formula	space group	method	result
CuGa<sub>2</sub>Ru	Cmme	r²SCAN	average Ru Bader charge -0.62 e; average Cu Bader charge -0.09 e; average Ga Bader charge 0.35 e
Cu<sub>2</sub>La<sub>3</sub>P<sub>4</sub>Zn<sub>2</sub>	P-3m1	r²SCAN	interband imaginary permittivity ε″ at 0.5 eV 5.8; interband imaginary permittivity ε″ at 0.75 eV 2.3; interband imaginary permittivity ε″ at 1 eV 3.4; interband imaginary permittivity ε″ at 1.25 eV 6.9; interband imaginary permittivity ε″ at 1.5 eV 15; interband imaginary permittivity ε″ at 2 eV 12